Calculated properties

- wurtzite gallium(III) nitride, lithium atom occupying a gallium lattice site adjacent to a silicon atom occupying a gallium lattice site, charge 0, spin 1/2, about Cs symmetry, nucleus: Ga with 4 N at 1.93 to 1.95 Å, 1.94 Å from the atom with the most spin: r²SCAN on HSE06 geometries (remark: the isotropic part lacks core polarization; in a test radical the isotropic part was over 25% off the all-electron value) isotropic hyperfine parameter a(⁶⁹Ga) -95.0 MHz, dipolar hyperfine coupling T(⁶⁹Ga) (A∥ = A_iso + 2T) -0.77 MHz